Cs₂VF₄ (space group I4/mmm, #139) by PET-OMat-S (machine-learned potential) => mean atomic volume 20 Å^3/atom
ordered Ge₀.₅Si₁.₅C₃ (space group Cm, #8), under an applied pressure of 15 GPa by HSEsol => mean atomic volume 9 Å^3/atom